{"formula": "Hf₄Zr₄Mo₃WIr₄", "sg": "P-43m, cubic", "xc": "DFT-r2SCAN", "formation energy [eV per atom]": -0.55}
{"formula": "Ti₄Ru₅Al", "sg": "P4/mmm, tetragonal", "xc": "DFT (LDA)", "formation energy [eV per atom]": -0.75}
{"formula": "KMo2O2Cl7", "sg": "C2/c", "case": "F substituting for Cl (site 4 of 4), 1 in 14", "xc": "WC", "net spin moment of the cell [μB]": 4, "largest spin moment on one atom [μB]": 0.802}
{"formula": "Ba2SiTe4", "sg": "P21/m", "case": "Sr substituting for Ba (site 2 of 2), 1 in 8", "xc": "DFT-PBEsol", "calculated widest gap near the Fermi level [eV]": 0.854, "calculated gap between filled and empty levels [eV]": 0.854}
{"formula": "HfFeGa₅", "sg": "P4/mmm, tetragonal", "xc": "DFT-PBEsol", "volume [Å³ per atom]": 15.7}
{"formula": "ζ-niobium(V) oxide", "case": "Y dopant on a Nb site, with 12.5% yttrium", "xc": "DFT-PBEsol", "net spin moment of the cell [μB]": 1.999, "largest spin moment on one atom [μB]": 0.556}
{"formula": "Hf₂TaSe₄Te₂", "sg": "C2/m, monoclinic", "case": "2D form, 2 layers thick", "xc": "DFT-r2SCAN", "work function [eV]": 4.83}
{"formula": "RbKCdO₂", "sg": "I4mm, tetragonal", "xc": "SevenNet-l3i5 (machine-learned potential)", "volume [Å³ per atom]": 24.4}